Simulation summary

Ga2O3 with an amorphous structure, Ga atom (bonded to 5 O at 1.83 to 2.22 Å), non-defective cell, melt-quench realization 8 by LAK on r2SCAN geometries (remark: such values missed their lab check; a learned potential made the glass) → NQCC C_Q for Ga-71 21.8 MHz